formula; symmetry; system; theory; surface energy [J/m²]
Cd2SrK2O4; C2/m; (010) face, 5.6 Å film; HSE06 hybrid DFT; 0.61